Simulation summary

Q: What does rev-vdW-DF2 give for a sheet of orthorhombic tin selenide (Pnma, #62) (4 monolayers) (remark: doubtful)?
A: The cleavage energy E_cl is 0.46 J m-2.

Q: What does PBE+D3(BJ) give for a sheet of ZrSnSe4 (zirconium tin selenide) (P2/m, #10) (3 monolayers)?
A: The cleavage energy E_cl is 0.42 J m-2.